Calculations on orthorhombic Zr₂PtPd (Cmmm) with PBEsol yield a ΔH_f of -0.78 eV per atom.
Calculations on Rb3AgMg4Sb4 (I4mm) with MS-B86bl yield a ΔH_f of -0.44 eV per atom.
With PBEsol, we obtain for monoclinic Mg₂VO₄ (C2/m) a ΔH_f of -2.49 eV per atom.
With r2SCAN, we obtain for rhombohedral LuScIn₂N₄ (R3̄m) a ΔH_f of -1.03 eV per atom.
Experimentally, CsNO2 (Pm-3m) has a formation enthalpy of -85 kcal/mol (298 K). With PBEsol, we obtain for CsNO2 (C2) a ΔH_f of -1.03 eV per atom.
With N12, we obtain for K2ZnSe2 (Ibam) a ΔH_f of -0.94 eV per atom.
Calculations on rhombohedral GaMg₂Ge (R3m) with LDA yield a ΔH_f of 0.06 eV per atom.
With HSE06, we obtain for CaLaCoGa (F-43m) (remark: not the ground state) a ΔH_f of -0.35 eV per atom.
Calculations on CdSnTeO6 (P312) with BEEF-vdW yield a ΔH_f of -1.29 eV per atom.
With MS0, we obtain for InAl3N2P2 (P3m1) a ΔH_f of -0.54 eV per atom.
With SOGGA, we obtain for trigonal BSF (P3m1) (remark: doubtful: it includes the strain energy of another functional's geometry) a ΔH_f of -1.49 eV per atom.
With LDA, we obtain for Zr2PtPdGe2 (P-6m2) (remark: doubtful: it includes the strain energy of another functional's geometry) a ΔH_f of -0.87 eV per atom.
Calculations on orthorhombic ZnCdTe₂ (Pmc2₁) with optB88-vdW (remark: doubtful: it includes the strain energy of another functional's geometry) yield a ΔH_f of -0.42 eV per atom.
Calculations on orthorhombic LaCuO₂ (Pmma) with r2SCAN yield a ΔH_f of -2.20 eV per atom.
With vdW-DF-cx, we obtain for rhombohedral BaCaS₂ (R3̄m) a ΔH_f of -2.38 eV per atom.
With rSCAN, we obtain for K2Pt3Se4 (Fmmm) (remark: doubtful: it includes the strain energy of another functional's geometry) a ΔH_f of -0.75 eV per atom.
With r2SCAN, we obtain for rhombohedral CsBa₂TlI₆ (R3) a ΔH_f of -1.87 eV per atom.
Calculations on tetragonal Zr₂AuCu (P4/mmm) with r2SCAN yield a ΔH_f of -0.31 eV per atom.
With MACE-MPA-0 (machine-learned potential), we obtain for tetragonal Al₂CTe (I4̄2d) a ΔH_f of -0.16 eV per atom.
With PBEsol, we obtain for Mg3Hg5S6Se2 (P3m1) a ΔH_f of -0.62 eV per atom.
With MACE-MPA-0 (machine-learned potential), we obtain for tetragonal FeGa₂Te₄ (P4̄2m) (remark: not the ground state) a ΔH_f of -0.21 eV per atom.
Calculations on rhombohedral CdIn₂PbO₆ (R3) with MACE-MPA-0 (machine-learned potential) yield a ΔH_f of -1.41 eV per atom.
With PBEsol, we obtain for tetragonal ScZrNi₂ (P4/mmm) a ΔH_f of -0.43 eV per atom.
With LDA, we obtain for hexagonal Zr₂AlO (P6₃/mmc) (remark: doubtful: it includes the strain energy of another functional's geometry) a ΔH_f of -1.71 eV per atom.